{"formula": "potassium lithium copper bromide KLiCu2Br4", "sg": "#23", "case": "(0 0 1) facet, 4.2 Å film", "xc": "HSE", "E_vac − E_CBM [eV]": 2.31}
{"formula": "potassium tantalum oxide KTaO3", "sg": "#148", "case": "(10-11) facet, 13.6 Å film", "xc": "r²SCAN", "E_vac − E_CBM [eV]": 1.29}
{"formula": "Rb2AgNbS4", "sg": "Fddd", "case": "(010) surface, 16.9 Å film", "xc": "r²SCAN", "E_vac − E_CBM [eV]": 3.24}
{"formula": "zirconium sulfide ZrS2", "sg": "#227", "case": "(0 0 1) facet, 5.1 Å film", "xc": "LDA", "E_vac − E_CBM [eV]": 4.93}
{"formula": "Ga6SSeTe4", "case": "2D sheet", "xc": "r²SCAN", "remark": "doubtful", "E_vac − E_CBM [eV]": 3.63}
{"formula": "Cu2TeSe3", "sg": "Cc", "case": "(010) surface, 5.7 Å film", "xc": "HSE12", "E_vac − E_CBM [eV]": 4.48}
{"formula": "potassium magnesium cadmium arsenide KMg2Cd2As3", "sg": "#166", "case": "(11-20) facet, 8.8 Å film", "xc": "LDA", "E_vac − E_CBM [eV]": 3.67}
{"formula": "potassium iron chloride KFeCl4", "sg": "#14", "case": "(0 0 1) facet, 14.6 Å film", "xc": "GGA-PBEsol", "E_vac − E_CBM [eV]": 5.84}